Calculated properties

When Y6Mg5Ag (Cmmm, no. 65) is calculated with r²SCAN, the Fermi-level DOS projected onto Y 4d orbitals (per eV per Y atom) is 1.56 and the Fermi-level DOS projected onto Ag 4d orbitals (per eV per Ag atom) is 0.12.

When Fe6GaGe (P4/mmm, no. 123) is calculated with r²SCAN, the Fermi-level DOS projected onto Fe 3d orbitals (per eV per Fe atom) is 0.56, the Fermi-level DOS projected onto Ga 4s orbitals (per eV per Ga atom) is 0.040, the Fermi-level DOS projected onto Ga 4p orbitals (per eV per Ga atom) is 0.22, the Fermi-level DOS projected onto Ge 4s orbitals (per eV per Ge atom) is 0.041 and the Fermi-level DOS projected onto Ge 4p orbitals (per eV per Ge atom) is 0.25.

When Sr3RuO6 (P2_1/c, no. 14) is calculated with r²SCAN, the Fermi-level DOS projected onto Sr 4d orbitals (per eV per Sr atom) is 0.056, the Fermi-level DOS projected onto Ru 4d orbitals (per eV per Ru atom) is 1.40 and the Fermi-level DOS projected onto O 2p orbitals (per eV per O atom) is 0.32.

We ran r²SCAN on Ba2GeIr3O12 (R-3m) and found that its Fermi-level DOS projected onto Ba 5d orbitals (per eV per Ba atom) is 0.020, its Fermi-level DOS projected onto Ge 4s orbitals (per eV per Ge atom) is 0.003, its Fermi-level DOS projected onto Ge 4p orbitals (per eV per Ge atom) is 0.003, its Fermi-level DOS projected onto Ir 5d orbitals (per eV per Ir atom) is 0.28 and its Fermi-level DOS projected onto O 2p orbitals (per eV per O atom) is 0.062.

We ran r²SCAN on Au5In (C2/m, no. 12) and found that its Fermi-level DOS projected onto Au 5d orbitals (per eV per Au atom) is 0.088, its Fermi-level DOS projected onto In 5s orbitals (per eV per In atom) is 0.14 and its Fermi-level DOS projected onto In 5p orbitals (per eV per In atom) is 0.40.

When Hf4InC2P (P-6m2, no. 187) is calculated with r²SCAN, the Fermi-level DOS projected onto Hf 5d orbitals (per eV per Hf atom) is 0.56, the Fermi-level DOS projected onto In 5s orbitals (per eV per In atom) is 0.027, the Fermi-level DOS projected onto In 5p orbitals (per eV per In atom) is 0.16, the Fermi-level DOS projected onto C 2p orbitals (per eV per C atom) is 0.070 and the Fermi-level DOS projected onto P 3p orbitals (per eV per P atom) is 0.19.

When Ni2RhZnC (P4/mmm) is calculated with r²SCAN, the Fermi-level DOS projected onto Ni 3d orbitals (per eV per Ni atom) is 0.92, the Fermi-level DOS projected onto Rh 4d orbitals (per eV per Rh atom) is 0.61, the Fermi-level DOS projected onto Zn 3d orbitals (per eV per Zn atom) is 0.002 and the Fermi-level DOS projected onto C 2p orbitals (per eV per C atom) is 0.59.

When NbPdCu4 (F-43m, no. 216) is calculated with r²SCAN, the Fermi-level DOS projected onto Nb 4d orbitals (per eV per Nb atom) is 1.69, the Fermi-level DOS projected onto Pd 4d orbitals (per eV per Pd atom) is 0.35 and the Fermi-level DOS projected onto Cu 3d orbitals (per eV per Cu atom) is 0.18.

When FeRuAl2 (P4/mmm, no. 123) is calculated with r²SCAN, the Fermi-level DOS projected onto Fe 3d orbitals (per eV per Fe atom) is 1.06, the Fermi-level DOS projected onto Ru 4d orbitals (per eV per Ru atom) is 0.42 and the Fermi-level DOS projected onto Al 3p orbitals (per eV per Al atom) is 0.11.

We ran r²SCAN on Ni3ZnB (P6_3/mmc, no. 194) and found that its Fermi-level DOS projected onto Ni 3d orbitals (per eV per Ni atom) is 0.62, its Fermi-level DOS projected onto Zn 3d orbitals (per eV per Zn atom) is 0.010 and its Fermi-level DOS projected onto B 2p orbitals (per eV per B atom) is 0.31.

When BaSrZn2Ge2 (P-3m1) is calculated with r²SCAN, the Fermi-level DOS projected onto Ba 5d orbitals (per eV per Ba atom) is 0.44, the Fermi-level DOS projected onto Sr 4d orbitals (per eV per Sr atom) is 0.16, the Fermi-level DOS projected onto Zn 3d orbitals (per eV per Zn atom) is 0.005, the Fermi-level DOS projected onto Ge 4s orbitals (per eV per Ge atom) is 0.002 and the Fermi-level DOS projected onto Ge 4p orbitals (per eV per Ge atom) is 0.14.

When Ba4Rh2AgZn (P-6m2, no. 187) is calculated with r²SCAN+rVV10, the Fermi-level DOS projected onto Ba 5d orbitals (per eV per Ba atom) is 0.63, the Fermi-level DOS projected onto Rh 4d orbitals (per eV per Rh atom) is 0.51, the Fermi-level DOS projected onto Ag 4d orbitals (per eV per Ag atom) is 0.062 and the Fermi-level DOS projected onto Zn 3d orbitals (per eV per Zn atom) is 0.013.

We ran r²SCAN on V5W5Si6 (Amm2, no. 38) and found that its Fermi-level DOS projected onto V 3d orbitals (per eV per V atom) is 1.07, its Fermi-level DOS projected onto W 5d orbitals (per eV per W atom) is 0.81 and its Fermi-level DOS projected onto Si 3p orbitals (per eV per Si atom) is 0.085.

We ran r²SCAN on Sc2MgInN (P4/mmm) and found that its Fermi-level DOS projected onto Sc 3d orbitals (per eV per Sc atom) is 0.20, its Fermi-level DOS projected onto In 5s orbitals (per eV per In atom) is 0.001, its Fermi-level DOS projected onto In 5p orbitals (per eV per In atom) is 0.046 and its Fermi-level DOS projected onto N 2p orbitals (per eV per N atom) is 0.008.

When Sc5Rh3 (Cmmm) is calculated with r²SCAN, the Fermi-level DOS projected onto Sc 3d orbitals (per eV per Sc atom) is 0.32 and the Fermi-level DOS projected onto Rh 4d orbitals (per eV per Rh atom) is 0.18.

When Pd3AuB (C2/m, no. 12) is calculated with r²SCAN, the Fermi-level DOS projected onto Pd 4d orbitals (per eV per Pd atom) is 0.22, the Fermi-level DOS projected onto Au 5d orbitals (per eV per Au atom) is 0.13 and the Fermi-level DOS projected onto B 2p orbitals (per eV per B atom) is 0.28.

We ran r²SCAN on AgAu4 (C2/m) and found that its Fermi-level DOS projected onto Ag 4d orbitals (per eV per Ag atom) is 0.045 and its Fermi-level DOS projected onto Au 5d orbitals (per eV per Au atom) is 0.077.

When Pd6Bi2Te (Immm, no. 71) is calculated with r²SCAN, the Fermi-level DOS projected onto Pd 4d orbitals (per eV per Pd atom) is 0.32, the Fermi-level DOS projected onto Bi 6s orbitals (per eV per Bi atom) is 0.047, the Fermi-level DOS projected onto Bi 6p orbitals (per eV per Bi atom) is 0.49, the Fermi-level DOS projected onto Te 5s orbitals (per eV per Te atom) is 0.048 and the Fermi-level DOS projected onto Te 5p orbitals (per eV per Te atom) is 0.47.

We ran r²SCAN on Th3Ni5 (P-62m, no. 189) and found that its Fermi-level DOS projected onto Th 6d orbitals (per eV per Th atom) is 0.59, its Fermi-level DOS projected onto Th 5f orbitals (per eV per Th atom) is 0.19 and its Fermi-level DOS projected onto Ni 3d orbitals (per eV per Ni atom) is 0.28.

We ran r²SCAN on ZrMn6Sn6 (P6/mmm, no. 191) and found that its Fermi-level DOS projected onto Zr 4d orbitals (per eV per Zr atom) is 0.75, its Fermi-level DOS projected onto Mn 3d orbitals (per eV per Mn atom) is 1.07, its Fermi-level DOS projected onto Sn 5s orbitals (per eV per Sn atom) is 0.046 and its Fermi-level DOS projected onto Sn 5p orbitals (per eV per Sn atom) is 0.25.

We ran r²SCAN on Pd2Pt5Ag (Pbam) and found that its Fermi-level DOS projected onto Pd 4d orbitals (per eV per Pd atom) is 1.54, its Fermi-level DOS projected onto Pt 5d orbitals (per eV per Pt atom) is 1.61 and its Fermi-level DOS projected onto Ag 4d orbitals (per eV per Ag atom) is 0.20.

We ran r²SCAN on Y3RhZn2 (Cmmm, no. 65) and found that its Fermi-level DOS projected onto Y 4d orbitals (per eV per Y atom) is 0.66, its Fermi-level DOS projected onto Rh 4d orbitals (per eV per Rh atom) is 0.33 and its Fermi-level DOS projected onto Zn 3d orbitals (per eV per Zn atom) is 0.012.

We ran r²SCAN on Mn3B4 (Immm, no. 71) and found that its Fermi-level DOS projected onto Mn 3d orbitals (per eV per Mn atom) is 0.45 and its Fermi-level DOS projected onto B 2p orbitals (per eV per B atom) is 0.093.

When CaMgAu (I4/mmm, no. 139) is calculated with r²SCAN, the Fermi-level DOS projected onto Ca 3d orbitals (per eV per Ca atom) is 0.46 and the Fermi-level DOS projected onto Au 5d orbitals (per eV per Au atom) is 0.033.

We ran r²SCAN+rVV10 on B1 YbTe and found that its Fermi-level DOS projected onto Yb 5d orbitals (per eV per Yb atom) is 0.038, its Fermi-level DOS projected onto Yb 4f orbitals (per eV per Yb atom) is 0.81, its Fermi-level DOS projected onto Te 5s orbitals (per eV per Te atom) is 0.00 and its Fermi-level DOS projected onto Te 5p orbitals (per eV per Te atom) is 0.026.

We ran r²SCAN on RhCuB (Fdd2) and found that its Fermi-level DOS projected onto Rh 4d orbitals (per eV per Rh atom) is 0.29, its Fermi-level DOS projected onto Cu 3d orbitals (per eV per Cu atom) is 0.070 and its Fermi-level DOS projected onto B 2p orbitals (per eV per B atom) is 0.18.

When CaCr6Ge6 (Amm2, no. 38) is calculated with r²SCAN, the Fermi-level DOS projected onto Ca 3d orbitals (per eV per Ca atom) is 0.13, the Fermi-level DOS projected onto Cr 3d orbitals (per eV per Cr atom) is 0.37, the Fermi-level DOS projected onto Ge 4s orbitals (per eV per Ge atom) is 0.020 and the Fermi-level DOS projected onto Ge 4p orbitals (per eV per Ge atom) is 0.14.

We ran r²SCAN on YAu8In2 (C2/m, no. 12) and found that its Fermi-level DOS projected onto Y 4d orbitals (per eV per Y atom) is 0.47, its Fermi-level DOS projected onto Au 5d orbitals (per eV per Au atom) is 0.072, its Fermi-level DOS projected onto In 5s orbitals (per eV per In atom) is 0.15 and its Fermi-level DOS projected onto In 5p orbitals (per eV per In atom) is 0.29.

When Sm2Cr2C3 (C2/m, no. 12) is calculated with r²SCAN, the Fermi-level DOS projected onto Sm 5d orbitals (per eV per Sm atom) is 0.46, the Fermi-level DOS projected onto Cr 3d orbitals (per eV per Cr atom) is 1.03 and the Fermi-level DOS projected onto C 2p orbitals (per eV per C atom) is 0.092.

When La3GaO (Pm-3m, no. 221) is calculated with r²SCAN+rVV10, the Fermi-level DOS projected onto La 5d orbitals (per eV per La atom) is 0.68, the Fermi-level DOS projected onto La 4f orbitals (per eV per La atom) is 0.12, the Fermi-level DOS projected onto Ga 4s orbitals (per eV per Ga atom) is 0.011, the Fermi-level DOS projected onto Ga 4p orbitals (per eV per Ga atom) is 0.13 and the Fermi-level DOS projected onto O 2p orbitals (per eV per O atom) is 0.028.

When LaPt2SnSb (P4/nmm) is calculated with r²SCAN, the Fermi-level DOS projected onto La 5d orbitals (per eV per La atom) is 0.50, the Fermi-level DOS projected onto La 4f orbitals (per eV per La atom) is 0.11, the Fermi-level DOS projected onto Pt 5d orbitals (per eV per Pt atom) is 0.21, the Fermi-level DOS projected onto Sn 5s orbitals (per eV per Sn atom) is 0.081, the Fermi-level DOS projected onto Sn 5p orbitals (per eV per Sn atom) is 0.22 and the Fermi-level DOS projected onto Sb 5s orbitals (per eV per Sb atom) is 0.036.

We ran r²SCAN on Sc2PdCuIn4 (Amm2, no. 38) and found that its Fermi-level DOS projected onto Sc 3d orbitals (per eV per Sc atom) is 0.81, its Fermi-level DOS projected onto Pd 4d orbitals (per eV per Pd atom) is 0.11, its Fermi-level DOS projected onto Cu 3d orbitals (per eV per Cu atom) is 0.083, its Fermi-level DOS projected onto In 5s orbitals (per eV per In atom) is 0.025 and its Fermi-level DOS projected onto In 5p orbitals (per eV per In atom) is 0.20.